Simulation summary

Task: estimate the a photodiode's simulation (drift-diffusion, with HSE06's gap and AMSET on r2SCAN's bands) result for Ca2CdO2Cl2 (space group C2/m).
Answer: photodiode 3 dB bandwidth 1.97 GHz, η × f_3dB 1.97 GHz, photodiode saturation current density 144.0 A/cm² and quantum efficiency η at λ = 193 nm 100 %

Q: What does a photodiode's simulation (drift-diffusion, with HSE06's gap and AMSET on r2SCAN's bands) give for In4SeS3 (space group P63/mmc) (wavelength: 405, thickness: 500, diameter: 20, bias: 1.2, gap: HSE06, bands: semilocal)?
A: The photodiode 3 dB bandwidth is 42.77 GHz, the quantum efficiency η at λ = 405 nm is 96 %, the η × f_3dB is 40.92 GHz and the photodiode saturation current density is 6173.1 A/cm².